Calculated properties

Crystal	Space group	Case	measured	Method	Remark	Result
Ir2CuZn5	I4/mmm	-	-	PBEsol	-	heat of formation -0.19 eV atom⁻¹
F6 Ni1 Pd1	R-3	parallel spins	-	LDA+U	-	largest local magnetic moment (spin contribution) 1.740 Bohr magnetons
Hf3 Pd1 Sb2 Zr3	P-62m	-	-	PBEsol	-	heat of formation -0.64 eV atom⁻¹
CsPo	Pbam	+1% biaxial strain in the (001) plane	-	HSE06	-	a 6.395 Å; cell parameter along the b axis 11.99 Å; c 5.192 Å; ρ_calc 5.702 g/cm3; mean nearest-neighbour distance 3.453 Å; shortest Po–X distance (X in the first shell) 2.977 Å
Br3 Ca2 Cl4 Cs4 I1	Amm2	under uniaxial strain of -1% in the [010] direction	-	HSE06	-	d_max from Cl to its first coordination shell 2.725 Å; average Poisson strain 0.269 %
Ba1 Br1 O6 Rh1	P312	-	-	r2SCAN	doubtful: two programs disagree under PBEsol	mean atomic volume 14.6 Å3/atom
Y3Ru2Zn4	C2/m	+3% biaxial strain in the (001) plane, other dimensions held	-	r2SCAN	-	density of states N(E) averaged over approximately E_F ± 0.2 eV 0.618 states/eV per atom; strain energy 20.69 meV per atom; avg. in-plane stress (+ = tension) 5.253 GPa
K1 La1 Nb2 O6	C2/m	-	-	r2SCAN	-	average nearest-neighbor distance at the 5-coordinate Nb site 2.007 Å
Ca1 Ga4 O7	C2/c	under uniaxial strain of +2.4% in the [100] direction	-	MACE-MPA-0 (machine-learned potential)	-	strain energy 2.213 meV per atom; uniaxial stress (tension positive) 2.149 GPa
Al1 La4 Zn2	R-3m	-	-	MACE-MPA-0 (machine-learned potential)	-	mean atomic volume 29.1 Å3/atom
Cr1 Pt12	Im-3	-	-	SevenNet-l3i5 (machine-learned potential)	not the ground state; without LO-TO splitting	ω_max(Γ) 218 cm^-1
Al5 As2 N1 P2	R3m	-	-	r2SCAN	-	heat of formation -0.62 eV atom⁻¹
Al2 Ru1	Fddd	-	-	PBEsol	-	mean atomic volume 13.7 Å3/atom
Hf1 Pt4 Sb4 Ti2	C2	-	-	AM05	doubtful: it includes the strain energy of another functional's geometry	relative energy E_rel (reference: I-42m ordering) -2.617 meV per atom
Co1 O6 W1 Y2	R-3	spin-paired calculation	-	HSE06	-	calculated band gap 0.00 eV
27H-SiC	P3m1	-	SiC (phase not stated): band gap 2.3 eV (298 K, one of two polymorphs)	LDA	-	calculated band gap 1.91 eV